- hydroxylated anatase TiO$_2$ (001) facet with 4.7 singly coordinated OH groups per nm², surface O atom (bonded to 2 Ti, and to Zr of the adsorbate; 1.2 Å below the adsorbate-free surface's top heavy atom; one of 2 alike) beside intact adsorbed ZrCl4, surface coverage 0.78 nm⁻²: r²SCAN+rVV10 (remark: the real surface's full reconstruction is left out) d$_{min}$(O–Ti) 1.88 Å, longest O–Ti bond length 2.06 Å, O–Zr bond length to the adsorbate 2.17 Å